TiCa4SiO8 [Cmmm]
functional: DFT-PBEsol
remark: doubtful
orientationally averaged effective hole mass (harmonic average): 1.315 m_0

Lu8O8H7F [R3m]
functional: r²SCAN+SOC
orientationally averaged effective hole mass (harmonic average): 1.222 m_0

Ga2Se2Te [I41md], under biaxial strain of -0.5% in the (100) plane
functional: DFT-r2SCAN
orientationally averaged effective hole mass (harmonic average): 0.473 m_0
ΔE vs. the undeformed cell: 0.361 meV atom⁻¹
mean in-plane stress (negative in compression): -0.297 GPa

C4H6O2 [P21/c]
functional: rMS-RPBEl
orientationally averaged effective hole mass (harmonic average): 5.734 m_0

C4H8N2O2Se [P-1], ε_[010] = -1.5%, uniaxial
functional: r²SCAN+rVV10
remark: doubtful
orientationally averaged effective hole mass (harmonic average): 3.351 m_0

C7H4Br2O [P21/m], under biaxial strain of -1.5% in the (010) plane
functional: r²SCAN+D3(BJ)
orientationally averaged effective hole mass (harmonic average): 1.228 m_0
ΔE vs. the undeformed cell: 0.641 meV atom⁻¹
mean in-plane stress (negative in compression): -0.558 GPa

CuKRb2Cs2Sb2 [R-3m], under biaxial strain of -2% in the (10-10) plane
functional: DFT-PBEsol
orientationally averaged effective hole mass (harmonic average): 1.222 m_0
ΔE vs. the undeformed cell: 2.905 meV atom⁻¹
mean in-plane stress (negative in compression): -0.561 GPa

In2AlSb3 [Imm2]
functional: mBJ
orientationally averaged effective hole mass (harmonic average): 0.137 m_0

C4H9NO3 [P212121]
functional: r²SCAN+D3(BJ)
remark: doubtful
orientationally averaged effective hole mass (harmonic average): 2.332 m_0

Ag5FBr4 [I4/mmm]
functional: DFT-r2SCAN
remark: doubtful
orientationally averaged effective hole mass (harmonic average): 2.367 m_0

Rb3SiH7 [P4/mbm]
functional: DFT-PBEsol
orientationally averaged effective hole mass (harmonic average): 0.931 m_0

Li2Ba2AsBi [P-6m2]
functional: mBJ
orientationally averaged effective hole mass (harmonic average): 0.319 m_0